Calculated properties

Crystal; Space group; Theory; Cell volume per atom [Å^3/atom]
Ru3Te5; C2/c; r2SCAN+rVV10; 22.5
triclinic NbLuO3; P1; r2SCAN; 12.4
triclinic CuSrAsF7; P-1; r2SCAN; 14.4
monoclinic Co4Fe8V3O30P3; C2; r2SCAN+U; 11.6